First-principles data

## H12 Rh6 Y1 (R-3)
r²SCAN results
atomic volume: 8.0 A^3/atom

## Bi2 Hf1 Mn1 S6 (C2/m)
r2SCAN+rVV10 results
atomic volume: 21.8 A^3/atom